With r2SCAN+rVV10, we obtain for a surface O atom (bonded to 3 Hf; 3.9 Å below the adsorbate-free surface's top heavy atom) beside intact adsorbed HfCp(NMe2)3 on non-crystalline HfO2 carrying 6.7 OH per nm² of surface (coverage 0.84 per nm²) (remark: one small patch, and a learned potential made the glass; at best metastable, as a reacted form is lower; a bond of the surface opens) a d_min(O–Hf) of 1.98 angstrom and a length of the longest oxygen–hafnium bond of 2.17 angstrom.